LaZn4 (Cmcm), (1 1 0) face, film thickness 21.3 Å; HISS; computed bandgap energy 0.00 eV
TaW2Mo (Imm2); DFT-HSE06; computed bandgap energy 0.00 eV
Y2SbTe (P4/mmm); HISS+SOC; computed bandgap energy 0.00 eV
NbS2 (R3m), nanosheet, 1L; HSE06+D3(BJ); computed bandgap energy 0.00 eV [experiment: bulk NbS2 (phase not stated): band gap = 0 eV (a metal, no gap)]
CoPtCu2 (I-4m2), (1 0 0) face, film thickness 3.7 Å; DFT-PBEsol; computed bandgap energy 0.00 eV
SrScP, (100) film, about 10 Å thick (on the ordered crystal's own axes), with Sn for the outermost Sc; DFT-HSE06; computed bandgap energy 0.00 eV
Ti4Ta2C5 (C2/m); DFT-PBEsol; computed bandgap energy 0.00 eV
La6IrSn2 (P-62m); DFT-HSE06; computed bandgap energy 0.00 eV